compound; symmetry; system; experiment; method; remark; result
SZO; R3̄c; -; -; HSE12s; -; theoretical minimum direct energy gap 5.734 eV
Al5 As1 Ga1 P5; Pmm2; -; -; HSE06; -; "theoretical minimum direct energy gap 2.168 eV; mh* (harmonic average over directions) 0.322 m₀"
Ba2 I6 Sr1; P6̄2m; +1.6% uniaxial strain along [11-20], other dimensions held; -; DD-RSH-CAM; -; theoretical minimum direct energy gap 4.476 eV
Ag2 Cd1 Cs2 Mg1 S4; C222; on the lattice of Cs2MgZnAg2S4; -; HSE06; -; "theoretical minimum direct energy gap 3.174 eV; median energy of optical transitions 7.114 eV"
SiSeS; P2/m; -; -; HSE06; -; theoretical minimum direct energy gap 0.986 eV
ordered SrSe₀.₂₅Te₀.₇₅; Cmmm; +2.4% uniaxial strain along [100]; -; r2SCAN; -; theoretical minimum direct energy gap 2.076 eV
Mg1 S2 Se2 Zn3; R3m; -; -; HSE06; -; theoretical minimum direct energy gap 2.669 eV
C4H7I2NTe2; Cc; +3.6% uniaxial strain along [001], other dimensions held; -; LDA; -; theoretical minimum direct energy gap 1.805 eV
C₈H₁₈N₂Te₄; C2/m; +1.5% biaxial strain in the (100) plane, other dimensions held; -; HSE12; -; "theoretical minimum direct energy gap 2.034 eV; mh* (harmonic average over directions) 0.993 m₀"
Ge2SeTe; -; sheet, -1.5% uniaxial strain along a shortest lattice vector; -; HSE06; -; "theoretical minimum direct energy gap 0.991 eV; mh* (harmonic average over directions) 0.103 m₀"
ordered Hf₀.₅Ti₀.₅Se₂; C2/m; -; -; HSE06+D3(BJ); -; theoretical minimum direct energy gap 0.474 eV
hexagonal tungsten(VI) oxide; P6/mmm; +2.25% shear strain between [1-100] and [0001]; unstrained WO3 (P21/c): smallest direct gap 3.5 eV (direct optical gap, photoelectrochemical); GW (G0W0 from PBEsol); -; theoretical minimum direct energy gap 2.148 eV
Ca2 Cd1 O3; Immm; -; -; M08-SO; -; theoretical minimum direct energy gap 6.559 eV
Pb5 S2 Te4 Zn1; Cm; -; -; TPSSh; -; theoretical minimum direct energy gap 1.533 eV
C4H4TlI3N2; P-1; +1.5% uniaxial strain along [010], other dimensions held; -; PBE0+SOC; -; theoretical minimum direct energy gap 3.450 eV
Cl1 Lu1 O4 Sb2; P4/mmm; -; -; HSE06; -; theoretical minimum direct energy gap 2.339 eV
carbon dioxide; Pa3̄; at 8 GPa; -; HSE06+D3; -; theoretical minimum direct energy gap 9.206 eV
Al1 Cd1 Cu1 Se3; Cm; on the lattice of CuCdAlS3; -; GW (G0W0 from HSE06); -; theoretical minimum direct energy gap 2.012 eV
Rb2SCl4Br2; I4/mmm; -; -; DD-RSH-CAM; -; theoretical minimum direct energy gap 3.973 eV
Hf1 Li4 Na4 O8 Ti1; P1̄; -; -; r2SCAN; -; theoretical minimum direct energy gap 3.300 eV
Ge2 S3 Sn4 Te3; P3m1; -; -; HSE06; doubtful: the gap is so narrow that the bands may be crossed or inverted; theoretical minimum direct energy gap 0.508 eV
C₈H₉BrN₂O₃; P1̄; -; -; HSE03+SOC; -; theoretical minimum direct energy gap 4.155 eV
CdAs2S4; R-3m; -; -; rev-vdW-DF2; -; theoretical minimum direct energy gap 0.751 eV
ordered GaTe₀.₅Se₀.₅; -; 2D sheet; -; LDA; -; theoretical minimum direct energy gap 1.250 eV